First-principles data

RPBE predicts that NH3 adsorbed on bare Pt(111) (coverage 0.94 per nm², intact) has a shortest bond from adsorbate N to surface Pt of 2.16 Å.